The (010) surface of V3Mo [Cmcm] (12.6 Å film) was studied in DFT-PBEsol, where its surface energy per unit area equals 2.84 J m⁻².
An Ir-for-Al substitution (Ir<sub>Al</sub>) (11-fold site) in trigonal Cu<sub>2</sub>Al<sub>3</sub> [#164] (1 in every 18 substituted) was studied in DFT-r2SCAN, where its N(E) within ~0.4 eV of E<sub>F</sub> equals 0.216 states/eV per atom.
Within DFT-HSE06, a Sn-for-Si substitution (Sn<sub>Si</sub>) in monoclinic Y<sub>4</sub>SiAsS<sub>2</sub> [#10] (1 in every 4 substituted) is found to have a substitution energy E<sub>sub</sub> of 0.71 eV.
Within v2-sregTM, hexagonal Ta<sub>2</sub>Ni<sub>3</sub>Al [#194] is found to have a N(E) within ~0.4 eV of E<sub>F</sub> of 1.163 states/eV per atom.
A Pt-for-Bi substitution (Pt<sub>Bi</sub>) in skippenite (Bi<sub>2</sub>Se<sub>2</sub>Te) [#166] (1 in every 14 substituted) was studied in PET-OMat-S+D3(BJ) (machine-learned potential), where its substitution energy E<sub>sub</sub> equals 0.95 eV.
Within DFT-r2SCAN, the (0001) hexagonal Bi<sub>3</sub>Se<sub>3</sub>O surface [#176] (slab thickness = 15.1 Å) is found to have a calculated energy band gap of 0.00 eV.
Within DFT-r2SCAN, tetragonal Al<sub>2</sub>SnTe [#122] is found to have a cell length a of 6.220 angstrom and a c-axis length of 12.53 angstrom.
Within PET-OMat-S (machine-learned potential), a neutral native Fe interstitial (Fe<sub>i</sub>) in orthorhombic Na<sub>2</sub>FeSe<sub>2</sub> [#72] (vs. pure elements, 30 atoms/cell) (remark: not the ground state) is found to have a ΔE<sub>f</sub> of 1.73 eV.
Within DFT-r2SCAN, a neutral O interstitial in 6H-BaFeO3 [P63/mmc] (30-atom cell) is found to have a largest host-atom relaxation distance of 0.217 angstrom.
The (110) surface of RuRh2Co [P4/mmm] (3.7 Å film) was studied in DFT-r2SCAN (remark: doubtful), where its surface energy per unit area equals 2.48 J m⁻².
Within DFT-r2SCAN, TiIrP [P31m] is found to have a cell length a of 6.235 angstrom and a c-axis length of 3.738 angstrom.
A (11-20) film of MgZn3Te4 (about 11 Å thick) was studied in DFT-HSE06, where its ionization energy equals 5.89 eV.
triclinic Co<sub>4</sub>Cu<sub>3</sub>PtNi<sub>6</sub> [#1] was studied in DFT-PBEsol, where its ΔE<sub>f</sub> equals 0.04 eV per atom.
Within r²SCAN+D3(BJ), neutral Mo on the Cl site (Mo<sub>Cl</sub>) (site 3 of 3) in monoclinic MoS<sub>2</sub>Cl<sub>3</sub> [#14] (24-atom simulation cell) is found to have a mean outward NN displacement Δr around the defect of 0.303 angstrom and a largest host-atom relaxation distance of 1.624 angstrom.
orthorhombic MnGa<sub>2</sub>SbO<sub>8</sub> [#65] was studied in DFT-PBEsol, where its N(E) within ~0.4 eV of E<sub>F</sub> equals 0.261 states/eV per atom, its electron spin polarization in an energy window around E<sub>F</sub> equals 72.81 % and its highest spin moment of any atom equals 1.967 μB.
Within WC, a film, in (001) orientation, of Co<sub>2</sub>Pt (approx. thickness 11 Å, Rh instead of the outermost Co) is found to have a highest spin moment of any atom of 1.826 μB.
Within DFT-r2SCAN, orthorhombic TiTaRuCo<sub>5</sub> [#25] is found to have a cell length a of 3.622 angstrom, a unit-cell parameter b of 3.625 angstrom and a c-axis length of 7.247 angstrom.
The (110) surface of LaNi3Zn2 [Cmcm] (18.4 Å film) was studied in vdW-DF3-opt2, where its E<sub>vac</sub> − E<sub>F</sub> equals 3.73 eV.
Neutral Ag on the Ni site (Ag<sub>Ni</sub>) (site 1 of 3) in tetragonal La<sub>2</sub>Ni<sub>4</sub>AgP<sub>3</sub> [#115] (vs. pure elements, 30 atoms/cell) was studied in DFT-PBEsol, where its ΔE<sub>f</sub> equals 1.21 eV.
Within DFT-PBEsol, a neutral vacant Cr site (Va<sub>Cr</sub>) in cubic CeCr<sub>4</sub>Mn<sub>3</sub>O<sub>12</sub> [#204] (40-atom simulation cell) (remark: not the ground state; doubtful) is found to have an electron spin polarization in an energy window around E<sub>F</sub> of 82.85 % and a total spin magnetic moment of the cell of 44 μB.
Cd substituting for Pt in L10 NiPt [P4/mmm] (25% Cd) was studied in DFT-PBEsol, where its cell length a equals 2.714 angstrom, its c-axis length equals 3.560 angstrom, its average of the 12 shortest interatomic distances from the doping site equals 2.650 angstrom and its relative change in mean atomic volume equals 2.237 %.
Within DFT-r2SCAN, a neutral vacant B site (Va<sub>B</sub>) (site 1 of 2) in triclinic Cd<sub>3</sub>B<sub>2</sub>O<sub>6</sub> [#2] (vs. pure elements, 44 atoms/cell) is found to have a ΔE<sub>f</sub> of 9.22 eV.
the (100) tetragonal W<sub>2</sub>CoPt surface [#139] (slab thickness = 3.8 Å) was studied in EAM (force field), where its surface energy per unit area equals 2.42 J m⁻².
Within sX-LDA, a two-dimensional (2D) nanosheet of monoclinic Hf<sub>2</sub>Pt<sub>2</sub>S<sub>3</sub>Se<sub>5</sub> [#8] (N = 2 layers) (remark: doubtful) is found to have an ionization energy of 5.99 eV.
Within DFT-HSE06, neutral N on the C site (N<sub>C</sub>) in tetragonal Al<sub>4</sub>CN<sub>2</sub>O [#121] (vs. pure elements, 40 atoms/cell) (remark: doubtful: it includes the strain energy of another functional's geometry) is found to have a ΔE<sub>f</sub> of -1.37 eV.
Within DFT-r2SCAN, a neutral Ca vacancy in CaFe2SiP [I4mm] (25-atom cell) (remark: doubtful) is found to have an electron spin polarization in an energy window around E<sub>F</sub> of -12.27 % and a highest spin moment of any atom of 2.159 μB.
Cu4ZnCdGe2Se8 [Amm2] was studied in DFT-PBEsol, where its ΔE<sub>f</sub> equals -0.32 eV per atom.
Within r²SCAN+SOC, a Sn-for-Ti substitution (Sn<sub>Ti</sub>) in tetragonal Ti<sub>2</sub>C (dititanium carbide) [#141] (1 in every 16 substituted) (remark: doubtful: it includes the strain energy of another functional's geometry) is found to have a substitution energy E<sub>sub</sub> of 2.59 eV.
Within r²SCAN+D3(BJ), a sheet of Mg2SeI2 [P-3m1] (3 layers) is found to have a cleaving energy of 0.23 J m⁻².
A neutral vacant Zn site (Va<sub>Zn</sub>) (5-fold site) in tetragonal Sr<sub>2</sub>Pd<sub>4</sub>Zn<sub>3</sub>Al [#115] (vs. pure elements, 30 atoms/cell) was studied in DFT-PBEsol, where its ΔE<sub>f</sub> equals 1.35 eV.
the (010) monoclinic Sr<sub>8</sub>RhAu<sub>2</sub> surface [#12] (slab thickness = 9.6 Å) was studied in rev-vdW-DF2, where its N(E) within ~0.2 eV of E<sub>F</sub> equals 0.601 states/eV per atom.
Within mBEEF, monoclinic La<sub>2</sub>Pd<sub>5</sub>Pt<sub>3</sub>Al<sub>6</sub> [#6] is found to have a N(E) within ~0.4 eV of E<sub>F</sub> of 0.438 states/eV per atom.